{"compound": "ordered CuGa0.5Al0.5Te2", "space_group": "I-4, no. 82", "system": "Sn_Al, 1 in every 4 substituted", "method": "DFT (LDA)", "remark": "doubtful: it includes the strain energy of another functional's geometry", "substitution energy [eV]": 1.39}
{"compound": "ordered Hg0.75Zn0.25Te", "space_group": "R3m, no. 160", "system": "vanadium atom occupying a zinc lattice site, 1 in every 4 substituted", "method": "SevenNet-0 (machine-learned potential)", "substitution energy [eV]": 0.85}
{"compound": "Cu3AsS2Se2", "space_group": "Fmm2, no. 42", "system": "Sn_As, 1 in every 4 substituted", "method": "DFT (PBEsol)", "substitution energy [eV]": -1.08}
{"compound": "YScPt2", "space_group": "P2_1/m, no. 11", "system": "Ta_Y, 1 in every 8 substituted", "method": "DFT (r2SCAN)", "substitution energy [eV]": 1.92}
{"compound": "CoB", "space_group": "I4_1/amd, no. 141", "system": "Fe_Co, 1 in every 16 substituted", "method": "DFT (r2SCAN)", "remark": "doubtful: it includes the strain energy of another functional's geometry", "substitution energy [eV]": -0.05}
{"compound": "BaRhCu2", "space_group": "R3m, no. 160", "system": "Cs_Ba, 1 in every 8 substituted", "method": "SevenNet-l3i5 (machine-learned potential)", "substitution energy [eV]": 1.64}
{"compound": "Sc3In3AlN7", "space_group": "R3m, no. 160", "system": "Hf_Sc (site 1 of 3), 1 in every 9 substituted", "method": "DFT (PBEsol)", "substitution energy [eV]": 0.18}
{"compound": "ordered VMoGe1.5Si2.5", "space_group": "Amm2, no. 38", "system": "Mn_V (next to 3 Ge and 7 Si), 1 in every 6 substituted", "method": "r²SCAN+rVV10", "substitution energy [eV]": 0.89}
{"compound": "Y8As4P3S", "space_group": "R-3m", "system": "Se substituting for P, 1 in 6", "method": "hybrid DFT (HSE06)", "substitution energy [eV]": -0.62}
{"compound": "Ta3TiV2C6", "space_group": "P3m1, no. 156", "system": "Ge_C (site 2 of 6), 1 in every 24 substituted", "method": "MS1", "remark": "doubtful: it includes the strain energy of another functional's geometry", "substitution energy [eV]": 3.89}
{"compound": "ordered Ga0.75Al0.25As", "space_group": "P2_1, no. 4", "system": "Ge_Ga (site 3 of 3), 1 in every 12 substituted", "method": "MACE-MPA-0 (machine-learned potential)", "substitution energy [eV]": 0.45}
{"compound": "Ti2NiAs", "space_group": "P-1, no. 2", "system": "P_As, 1 in every 8 substituted", "method": "PET-OMat-S (machine-learned potential)", "substitution energy [eV]": -0.81}
{"compound": "YPdSn", "space_group": "P31m, no. 157", "system": "Pt_Pd (next to 6 Sn and 3 Y), 1 in every 9 substituted", "method": "DFT (PBEsol)", "substitution energy [eV]": -0.34}
{"compound": "A15 Mo3Pt", "system": "Pb_Pt, 1 in every 8 substituted", "method": "r²SCAN+SOC", "substitution energy [eV]": 2.08}
{"compound": "In5Ga2As7", "space_group": "Cm, no. 8", "system": "Sn_Ga (site 1 of 2), 1 in every 6 substituted", "method": "DFT (r2SCAN)", "remark": "doubtful", "substitution energy [eV]": 0.77}
{"compound": "Ti2W4CN5", "space_group": "P3m1, no. 156", "system": "Cl_C, 1 in every 4 substituted", "method": "MACE-MPA-0 (machine-learned potential)", "substitution energy [eV]": 2.44}
{"compound": "Rb3OI", "space_group": "Pm-3m", "system": "Br substituting for I, 1 in 7", "method": "DFT (PBEsol)", "substitution energy [eV]": -0.25}
{"compound": "TiAl3-type Pd3In", "space_group": "I4/mmm", "system": "Be substituting for Pd (site 2 of 2), 1 in 24", "method": "PET-OMat-S (machine-learned potential)", "substitution energy [eV]": 0.58}
{"compound": "A15 Nb3Ir", "system": "Cu_Nb, 1 in every 24 substituted", "method": "r²SCAN+rVV10+SOC", "remark": "doubtful: it includes the strain energy of another functional's geometry", "substitution energy [eV]": 1.40}
{"compound": "Fe3Ni5", "space_group": "Cmmm, no. 65", "system": "Mo_Fe (next to 4 Fe and 8 Ni), 1 in every 12 substituted", "method": "PET-OMat-S (machine-learned potential)", "substitution energy [eV]": 0.61}
{"compound": "Sr2Rh3Sn", "space_group": "R-3m, no. 166", "system": "Na_Sr, 1 in every 8 substituted", "method": "DFT (PBEsol)", "substitution energy [eV]": 1.21}
{"compound": "Fe4CoGa", "space_group": "P4/mmm, no. 123", "system": "Sn_Ga, 1 in every 4 substituted", "method": "DFT (PBEsol)", "substitution energy [eV]": 0.96}
{"compound": "stannite Cu2CdGeSe4", "space_group": "I-42m", "system": "N substituting for Se, 1 in 16", "method": "PBEsol+D3(BJ)", "remark": "doubtful: it includes the strain energy of another functional's geometry", "substitution energy [eV]": 1.18}
{"compound": "orthorhombic PtSi", "space_group": "Pnma, no. 62", "system": "Cd_Si, 1 in every 16 substituted", "method": "DFT (r2SCAN)", "substitution energy [eV]": 0.21}
{"compound": "Ti3Ir2NiAl3", "space_group": "P-62m", "system": "Si substituting for Al, 1 in 9", "method": "DFT (r2SCAN)", "substitution energy [eV]": -0.15}
{"compound": "HfTaSn2S8", "space_group": "C2/m, no. 12", "system": "Bi_Sn, 1 in every 4 substituted", "method": "HSE06+D3(BJ)", "substitution energy [eV]": 1.78}
{"compound": "orthorhombic Cu3AsS4", "system": "Hg_Cu (site 1 of 2), 1 in every 12 substituted", "method": "PET-OMat-S (machine-learned potential)", "substitution energy [eV]": 0.81}
{"compound": "CuGaSiSe4", "space_group": "I-4, no. 82", "system": "Cd_Ga, 1 in every 5 substituted", "method": "hybrid DFT (HSE06)", "remark": "doubtful: it includes the strain energy of another functional's geometry", "substitution energy [eV]": 1.43}
{"compound": "Au6Cu5", "space_group": "Immm, no. 71", "system": "Zn_Au (next to 5 Au and 6 Cu), 1 in every 18 substituted", "method": "hybrid DFT (HSE06)", "substitution energy [eV]": -0.21}
{"compound": "Ba3YSb3", "space_group": "C2/c, no. 15", "system": "Sr_Ba (4-fold site), 1 in every 12 substituted", "method": "DFT (r2SCAN)", "substitution energy [eV]": 0.14}
{"compound": "MgAg2GeS4", "space_group": "I-4, no. 82", "system": "Pb_Ge, 1 in every 5 substituted", "method": "DFT (LDA)", "remark": "doubtful: it includes the strain energy of another functional's geometry", "substitution energy [eV]": 1.10}
{"compound": "double perovskite Ba2MgMoO6", "system": "Ca_Mg, 1 in every 4 substituted", "method": "BLYP", "remark": "doubtful: it includes the strain energy of another functional's geometry", "substitution energy [eV]": -0.49}